Computed values

| compound | space group | case | theory | remark | result |
|---|---|---|---|---|---|
| NiHfP | P$\bar{6}$m2 | Ni-site Al, 1/12 substitution | r2SCAN+rVV10 | - | density of states within about 0.4 eV of the Fermi level 0.418 states/eV per atom |
| Pd$_{8}$YCaB$_{2}$ | P$\bar{3}$1m | neutral Pd vacancy (12-fold site), 36-atom host supercell | DFT (PBEsol) | - | density of states within about 0.4 eV of the Fermi level 0.315 states/eV per atom |
| CuMgBa | P4/nmm | - | hybrid DFT (HSE06) | - | density of states within about 0.4 eV of the Fermi level 0.616 states/eV per atom |
| InPtSr | P31m | - | OFR2 | - | density of states within about 0.4 eV of the Fermi level 0.502 states/eV per atom |
| La$_{4}$Sb$_{3}$O$_{4}$ | C2 | - | HISS | - | density of states within about 0.4 eV of the Fermi level 0.125 states/eV per atom |
| NiPt$_{2}$Y$_{3}$ | P2$_{1}$/m | neutral Pt vacancy (next to 2 Ni and 7 Y), 24-atom host supercell | optB88-vdW | - | density of states within about 0.4 eV of the Fermi level 0.704 states/eV per atom |
| HfSiSe$_{4}$ | I4$_{1}$/a | - | WC | - | density of states within about 0.4 eV of the Fermi level 0.156 states/eV per atom |
| Fe$_{3}$Nb$_{2}$Si | P6$_{3}$/mmc | Fe-site Mn, 1/18 substitution | DFT (PBEsol) | doubtful | density of states within about 0.4 eV of the Fermi level 0.999 states/eV per atom; spin polarisation near the Fermi level -2.11 %; net spin moment of the cell 0.247 μB; largest spin moment on one atom 1.507 μB |
| Ca2Pd3AuSi4 | P-4m2 | Cd substituting for Au, 1 in 4 | rVV10 | - | density of states within about 0.4 eV of the Fermi level 0.465 states/eV per atom |
| Ga$_{2}$AuKTe$_{4}$ | I$\bar{4}$ | - | LAK | - | density of states within about 0.4 eV of the Fermi level 0.218 states/eV per atom |
| Mn$_{2}$N | P$\bar{3}$1m | N-site C (site 1 of 2), 1/9 substitution | r2SCAN+rVV10 | - | density of states within about 0.4 eV of the Fermi level 0.493 states/eV per atom; spin polarisation near the Fermi level -5.68 %; net spin moment of the cell 45 μB; largest spin moment on one atom 2.515 μB |
| CrZr$_{3}$O | Cmcm | - | DFT (PBEsol) | - | density of states within about 0.4 eV of the Fermi level 0.929 states/eV per atom; shear modulus (Hill average) 75.80 GPa; Young's modulus (Hill average) 196.4 GPa; highest zone-centre vibration of the computed cell 427.7 cm⁻¹; Poisson's ratio (Hill average) 0.296; longitudinal speed of sound in a polycrystal 6.057 km/s |